Computed values

[HSE06-D3(BJ)//r2SCAN+rVV10] fluorinated α-Al2O3 (0001) surface with an F coverage of 15.3 nm⁻², ligand transfer F* + HCl → Cl* + HF, which hands Cl to a top Al atom (originally bonded to 3 O and 3 F), 1.37 nm² slab cell (remark: not checked against measurements): reactant adsorption energy before reaction (negative means binding) = -0.17 eV, ΔE_rxn (separated reactants → separated products) = 0.95 eV, final-state energy before desorption, relative to the separated reactants = 0.84 eV, product desorption energy = 0.11 eV
[ωB97M-V//r2SCAN+rVV10] amorphous SiO2 surface with an OH density of 4.1 nm⁻², inhibitor layer of trimethoxy(phenyl)silane (bound by SiPh(OMe)3 + H* → SiC8H11O2* + CH4O), in-plane cell area 1.45 nm² (remark: r2SCAN+rVV10 missed its lab check on layers' densities and losses; one patch of a glass that a learned potential made; the slab has a lower form; this layer may not form): reaction energy per added molecule from 0 to 0.7 per nm² = -1.00 eV, reaction energy per added molecule from 0.7 to 1.4 per nm² = -0.80 eV, reaction energy per added molecule from 1.4 to 2.1 per nm² = -0.86 eV, reaction energy per added molecule from 2.1 to 2.8 per nm² = -0.34 eV